r2SCAN+rVV10//rev-vdW-DF2 run on NH₂ on EtCp-precovered Ru(0001) (1.3 EtCp/nm²), surface cell area 1.59 nm² (remark: the same calculation in rev-vdW-DF2 missed its lab check on clean surfaces; the clean surface's cell may differ in width) finished: change in E_ads with respect to the pristine surface (positive = less strongly bound) = 0.17 eV
HSE06-D3(BJ)//r2SCAN+rVV10 with a CCSD(T) cluster correction run on α-cristobalite SiO2(101) with 4.9 single silanols per nm², reaction O-SiH2I* + OH → O-SiH2(OH)* + I (ligand's substitution by a radical; following O-H* + SiH2I2 → O-SiH2I* + HI; the grafted Si is bonded to one O of the surface), 1.63 nm² cell (remark: not checked against measurements) finished: reaction energy with both reactants and products at infinite separation = -2.20 eV, ΔE_rxn from the separated reactants to the adsorbed products, prior to desorption = -2.37 eV, product desorption energy = 0.17 eV
DD-PBE0 + transition-state theory with r2SCAN prefactors run on H interstitial defect in a low-density amorphous InGaZnO₄ network (5.24 g cm⁻³) (remark: a learned potential made the glass; the activation energy is too high, to judge by measurements) finished: sample-to-sample spread (σ) of the diffusion activation energy Ea, q = +1, over 100–400 °C = 0.17 eV
r2SCAN+rVV10//rev-vdW-DF2 run on reaction Mo(CH2CHCH2)Cp(CO)2* + O* → MoCp(CO)2* + CH2CH(CH2)O* on Mo(110) (remark: this method puts whole depositions too far uphill) finished: reaction energy with each species adsorbed separately = 0.54 eV
r2SCAN run on ferroelectric orthorhombic hafnium(IV) oxide, substitutional Ag on the Hf site finished: nearest-neighbour distance dNN of Ag (neighbour: O), charge -3 = 2.19 Å, off-center displacement of Ag (charge state -3) = 0.10 Å
r2SCAN+rVV10 run on Sb4 cluster on H-terminated Si(111) (one H per top Si atom), energetically preferred 3D or upright adsorption geometry finished: minimum Sb–Sb distance within the cluster = 2.82 Å, shortest distance to a surface H atom = 3.14 Å, sum of the Bader charges of the cluster atoms = 0.05 e, net spin magnetization of the cluster by Hirshfeld partitioning = 0.0 μ_B, cluster–support adhesion energy, E_adh (gas-phase cluster fixed in the adsorbed geometry as reference, positive for binding) = 0.37 eV
r2SCAN run on β-trisilicon tetranitride, substitutional Sb on the Si site, N↑ − N↓ equivalent to 0 μB at q = +1 and 1 μB at q = 0 (remark: one charge is never the lowest (negative U); such energies were too low in their lab check) finished: photon energy of vertical emission on electron capture at charge +1, if radiative = 1.16 eV, E_opt (vertical), electron photoionization to the conduction band from charge 0 = 3.53 eV, Eem for hole capture at q = 0 (vertical, if radiative) = 1.46 eV, vertical hole photoionization energy of the defect in charge state +1 = 3.83 eV